{"compound": "free-standing HfO2 slab (parent phase: polar orthorhombic Pca21, orientation: (010), cation layers: 6)", "system": "polar axis c, 2×1 cell, bare, doped with 2 Gd for Hf and 1 O vacancy per 53 Å² cell, dopants in the second cation layer at the face with the higher vacuum level before doping", "method": "r2SCAN+rVV10", "remark": "not checked against measurements", "solution energy (taking up bixbyite Gd2O3 and giving off monoclinic HfO2) [eV per Gd]": -0.337, "change on doping in the vacuum-level step (face with the higher vacuum level before doping minus face with the lower vacuum level before doping) [eV]": -0.47}
{"compound": "unsupported 6-cation-layer Hf0.5Zr0.5O2 (101) slab cleaved from the tetragonal P42/nmc phase", "system": "indexed on a 3.6 × 3.6 × 5.2 Å cell, Hf and Zr in alternate planes, with 2 H2O taken up on each face, doped with 2 Gd for Hf and 1 O vacancy per 45 Å² cell, dopants in the second cation layer at the face with the higher vacuum level before doping", "method": "r2SCAN on r2SCAN+rVV10 geometries", "remark": "not checked against measurements; includes a lasting rearrangement of the host; includes a move of the O vacancy to the surface", "solution energy (taking up bixbyite Gd2O3 and giving off monoclinic HfO2) [eV per Gd]": -0.452}